* AgMgPS4 (#7): r2SCAN+rVV10 density 3.27 g/cm³, cohesive energy 3.64 eV/atom
* RaCO3 (#59): r2SCAN+rVV10 calculated band gap 5.33 eV